DFT results

We ran CCSD(T)-corrected RPA+rSE//r2SCAN+rVV10 on AlCl3 adsorbed on Br-terminated Si(100)-(2×1) with one Br per dimer atom (undissociated, 0.85 molecules/nm²) (remark: not checked against measurements; counts from the monomer, though the vapour can be largely dimers) and found that its adsorption energy (negative if bound) is -0.50 eV. When cyclo[CH(SiCl3)CHCHCHCH] adsorbed on Si-terminated ZrSi2(021) (axes c < a < b) is calculated with RPBE//rev-vdW-DF2 (remark: the same calculation in rev-vdW-DF2 missed its lab check), the adsorption energy E_ads (negative = bound) is 0.01 eV and the formation energy ΔEf with respect to gaseous HCl, SiH4, CH4 and H2 is 4.52 eV. When the I adatom on Ni/Si-terminated NiSi(111) at an initial Si adatom coverage of 2.6 nm⁻² (A = 1.16 nm²) is calculated with r2SCAN+rVV10//rev-vdW-DF2 (remark: the same calculation in rev-vdW-DF2 missed its lab check on clean surfaces), the adsorption energy E_ads (negative = bound) is -2.56 eV and the E_ads − E_ads(clean surface), positive if weaker is 0.35 eV. We ran RPA@PBEsol//r2SCAN+rVV10 on SiMe3(OMe) adsorbed on bare cubic TaN(100), distorted (undissociated, 0.65 molecules/nm²) (remark: not checked against measurements; the program warned about an electronic state; the thin slab distorts; the surface is metastable, as it has a lower form; at best metastable, as a reacted form is lower in r2SCAN+rVV10) and found that its adsorption energy (negative if bound) is -0.95 eV. When adsorbed MoOCl on Si-terminated Mo3Si(110) is calculated with optB88-vdW//rev-vdW-DF2 (remark: the same calculation in rev-vdW-DF2 missed its lab check), the adsorption energy E_ads (negative = bound) is -5.09 eV and the formation energy referenced to solid Mo and gas-phase HCl, H2O and H2 is -1.92 eV. We ran rev-vdW-DF2 on CH3OH on tetragonal MoSi2(112) with Si termination (remark: this method missed its lab check) and found that its adsorption energy E_ads (negative = bound) is -0.70 eV and its formation energy E_f with respect to gaseous CH4, H2O and H2 is 0.47 eV. When CO2 on O-precovered Mo(110) (6.2 O/nm²) (A = 1.12 nm²) is calculated with RPBE//rev-vdW-DF2 (remark: the same calculation in rev-vdW-DF2 missed its lab check on clean surfaces), the adsorption energy E_ads (negative = bound) is 0.06 eV and the E_ads − E_ads(clean surface), positive if weaker is 0.64 eV. We ran HSE06-D3//r2SCAN+rVV10 on EtOH adsorbed on amorphous SiO2 with 4.1 Si-CH3 per nm² (undissociated, 0.69 molecules/nm²) (remark: not checked against measurements; one small patch, and a learned potential made the glass) and found that its adsorption energy (negative if bound) is -0.53 eV. When RuCp2 adsorbed on Si0.5Ge0.5(100)-(2×1), with one H on each dimer atom (coverage 0.82 per nm², intact) is calculated with HSE06-D3//r2SCAN+rVV10 (remark: not checked against measurements; one random arrangement of the alloy), the adsorption energy (negative if bound) is -0.68 eV. We ran r2SCAN+rVV10//rev-vdW-DF2 on RuOF on O-precovered Ru(0001) (3.9 O/nm²) (A = 1.02 nm²) (remark: the same calculation in rev-vdW-DF2 missed its lab check on clean surfaces; may be bound too weakly, as this method favours another spin) and found that its adsorption energy E_ads (negative = bound) is -4.51 eV and its E_ads − E_ads(clean surface), positive if weaker is 0.78 eV. We ran RPBE-D3//r2SCAN+rVV10 on SiMe3Cl adsorbed on bare monoclinic HfO2(-111) (undissociated, 0.76 molecules/nm²) (remark: not checked against measurements; at best metastable, as a reacted form is lower in r2SCAN+rVV10) and found that its adsorption energy (negative if bound) is -0.63 eV. We ran rev-vdW-DF2//r2SCAN+rVV10 on ZnEt2 adsorbed on hydroxylated wurtzite ZnO(0001), with 5.6 bridging OH per nm² (coverage 0.92 per nm², intact) (remark: not checked against measurements; the slab has an unscreened polarization field; at best metastable, as a reacted form is lower in r2SCAN+rVV10; a bond of the surface opens) and found that its adsorption energy (negative if bound) is -1.10 eV. We ran rev-vdW-DF2 on Al(N(CH3)2)2(EtCp) adsorbed on Al/Co-terminated CoAl(110) (remark: this method missed its lab check) and found that its adsorption energy E_ads (negative = bound) is -3.40 eV and its formation energy referenced to solid Al and gas-phase CH4, NH3 and H2 is 6.92 eV. We ran rev-vdW-DF2//r2SCAN+rVV10 on 3-hexyne adsorbed on amorphous Al2O3 with 7.2 OH per nm² (undissociated, 0.45 molecules/nm²) (remark: not checked against measurements; one small patch, and a learned potential made the glass; the surface is metastable, as it has a lower form; a bond of the surface opens) and found that its adsorption energy (negative if bound) is -0.78 eV. When AlCl3 adsorbed on H-terminated 4H-SiC(000-1), with one H on each top C atom (undissociated, 1.02 molecules/nm²) is calculated with ωB97M-V//r2SCAN+rVV10 (remark: not checked against measurements; counts from the monomer, though the vapour can be largely dimers), the adsorption energy (negative if bound) is -0.52 eV. We ran RPBE//rev-vdW-DF2 on CH3NCH2/RhAl(110) with mixed Al/Rh termination (remark: the same calculation in rev-vdW-DF2 missed its lab check) and found that its adsorption energy E_ads (negative = bound) is -0.33 eV and its formation energy E_f with respect to gaseous CH4, NH3 and H2 is 2.99 eV. When MoO2Cl2/graphene (freestanding) (undissociated, 0.77 molecules/nm²) is calculated with r2SCAN+rVV10 (remark: not checked against measurements), the adsorption energy (negative if bound) is -0.39 eV. When AlMe2(OiPr) adsorbed on bare Ta(110) (coverage 0.81 per nm², intact) is calculated with vdW-DF2 (remark: the same calculation in r2SCAN+rVV10 missed its lab check; counts from the monomer, though the vapour can be largely dimers; at best metastable, as a reacted form is lower in r2SCAN+rVV10), the adsorption energy (negative if bound) is -1.71 eV. When aniline adsorbed on bare hexagonal La2O3(0001) (coverage 0.83 per nm², intact) is calculated with ωB97M-V//r2SCAN+rVV10, the adsorption energy (negative if bound) is -1.16 eV. When acetylacetone (enol) adsorbed on bare monoclinic WO3(001) (undissociated, 0.92 molecules/nm²) is calculated with r2SCAN+rVV10, the adsorption energy (negative if bound) is -1.41 eV. We ran RPBE//rev-vdW-DF2 on SiH3N(CH3)2 adsorbed on Si-terminated CoSi2(111) (remark: the same calculation in rev-vdW-DF2 missed its lab check) and found that its adsorption energy E_ads (negative = bound) is 0.07 eV and its formation energy ΔEf with respect to gaseous CH4, NH3, SiH4 and H2 is 2.20 eV. When adsorbed AlH3 on Al-terminated Al3Ta(110) is calculated with r2SCAN+rVV10//rev-vdW-DF2 (remark: the same calculation in rev-vdW-DF2 missed its lab check), the adsorption energy E_ads (negative = bound) is -2.44 eV and the formation energy using bulk aluminum and the gas-phase H2 molecule as references is -0.89 eV. We ran vdW-DF2 on tricarbonyl(2,3-dimethylbutadiene)ruthenium adsorbed on bare W(110) (undissociated, 0.88 molecules/nm²) (remark: the same calculation in r2SCAN+rVV10 missed its lab check; at best metastable, as a reacted form is lower in r2SCAN+rVV10) and found that its adsorption energy (negative if bound) is -2.40 eV. When Rh(acac)3 adsorbed on Rh(111) precovered with 2.5 CH3 per nm² (1.57 nm² cell, acac: acetylacetonate) is calculated with rev-vdW-DF2 (remark: this method missed its lab check on clean surfaces; the search may have missed a lower arrangement of the layer), the adsorption energy E_ads (negative = bound) is -2.20 eV and the E_ads − E_ads(clean surface), positive if weaker is 0.24 eV.